At the HSE06 hybrid DFT level, Cu3Ni4HfV16O48 (C2) shows a calculated electronic band gap of 1.60 eV.

According to r2SCAN meta-GGA, Ag4Cd8Pb (I4/mmm) has an atomic volume of 21.0 Å3/atom.